DFT results

| formula | symmetry | case | theory | result |
|---|---|---|---|---|
| MgHfCu4 | F-43m, No. 216 | - | HSE12s | density of electronic states g(E) within roughly 0.4 eV on either side of the Fermi level 0.303 states/eV per atom |
| TiTa2WN4 | P3m1 | - | PET-OMAD-S (machine-learned potential) | heat of formation -1.24 eV per atom |
| ZrPbO4(110) surface | I41/a, No. 88 | 7.4-Å-thick slab | DFT-PBEsol | calculated direct gap Eg,dir 0.830 eV |
| Y2TeS(11-20) surface | R3m, No. 160 | 9.9-Å-thick slab | DFT (r2SCAN) | mean nearest-neighbor separation 2.767 Å; film thickness (nucleus to nucleus) 8.653 Å; minimum nearest-neighbour distance 2.629 Å |